DFT results

SeO2 (Pmc21), -1.5% biaxial strain in the (100) plane by HSE06+BSE -> EB of the lowest-lying direct exciton 1.149 eV, energy of the first bright exciton 4.330 eV, E_onset (α = 10 μm⁻¹) 4.157 eV, optical reflectivity at a wavelength of 589 nm 13.33 %, refractive index at 589 nm 2.150 [experiment: unstrained SeO2 (P42/mbc): refractive index 1.76 (at 589 nm)]
CuSO4 (copper sulfate) (I-4, No. 82) by G0W0+BSE -> EB of the lowest-lying direct exciton 4.333 eV, energy of the first bright exciton 5.189 eV